First-principles data

According to HSE06 ΔSCF on r2SCAN+rVV10 geometries, an O atom (bonded to Ru) of intact adsorbed RuO4 on bare In0.5Ga0.5As(110) (coverage 0.69 per nm²) (remark: its lab check passed, but had no case like this; the alloy is an ordered stand-in; a bond of the surface opens; less sure, as electrons probably drifted into a level that the hole pulls down) has a core-level O 1s binding energy (from the vacuum level of the adsorbate-free surface, calibrated to one measured line) of 536.04 eV.